{"formula": "monoclinic Mg2AgAu3", "sg": "#12", "xc": "DFT-r2SCAN", "nearest neighbours (Mg–Au) [Å]": 2.74, "nearest neighbours (Ag–Au) [Å]": 2.81}
{"formula": "monoclinic MnPd8Pt2", "sg": "#12", "xc": "DFT-r2SCAN", "nearest neighbours (Mn–Pd) [Å]": 2.73, "nearest neighbours (Pd–Pd) [Å]": 2.73, "nearest neighbours (Pt–Pt) [Å]": 2.75}
{"formula": "rhombohedral Ag6MoF12", "sg": "#148", "xc": "DFT-r2SCAN", "nearest neighbours (Mo–F) [Å]": 1.89, "nearest neighbours (Ag–F) [Å]": 2.20}
{"formula": "trigonal RuPd7Pt4", "sg": "#164", "xc": "DFT-r2SCAN", "nearest neighbours (Ru–Pd) [Å]": 2.68, "nearest neighbours (Pd–Pd) [Å]": 2.75, "nearest neighbours (Pt–Pt) [Å]": 2.75}
{"formula": "rhombohedral RbK2Au3As2", "sg": "#166", "xc": "r2SCAN+rVV10", "nearest neighbours (Au–As) [Å]": 2.51, "nearest neighbours (K–As) [Å]": 3.28, "nearest neighbours (Rb–Au) [Å]": 3.82}
{"formula": "tetragonal RhAuIn2", "sg": "#123", "xc": "DFT-r2SCAN", "nearest neighbours (Rh–In) [Å]": 2.78, "nearest neighbours (Au–In) [Å]": 2.96}
{"formula": "Y9Ga5S21", "sg": "R3", "xc": "DFT-r2SCAN", "nearest neighbours (Ga–S) [Å]": 2.24, "nearest neighbours (Y–S) [Å]": 2.73}
{"formula": "orthorhombic Cs2Ga2As2O7", "sg": "#44", "xc": "DFT-r2SCAN", "nearest neighbours (As–O) [Å]": 1.77, "nearest neighbours (Ga–O) [Å]": 1.80, "nearest neighbours (Cs–O) [Å]": 2.95}